Computed values

An O atom (in C2H5OZn; bonded to C and Zn, and to Zn of the surface) of the adsorbed product of the step O-ZnEt* + H2O2 → O-Zn(OEt)* + H2O (earlier: ZnEt2 binds at O-H and loses Et as C2H6) on hydroxylated wurtzite ZnO(0001), with 5.6 bridging OH per nm² (coverage 0.92 per nm²) was studied in r2SCAN ΔSCF on r2SCAN+rVV10 geometries (remark: its lab check passed, but had no case like this; the slab has an unscreened polarization field; the product may have lower forms), where its final-state term of ΔE_B(O 1s) relative to the substrate peak equals 0.85 eV.